Zr4CN3 (P-1), point defect B_C, 1 in 4
functional: HSE06
density of states within about 0.4 eV of the Fermi level: 0.238 states/eV per atom